Computed values

PBE predicts that Sc8InGaAl2N12 [P-1, #2] (-4.5% biaxial strain in the (001) plane, other dimensions held) has a calculated Eg^dir of 0.656 eV.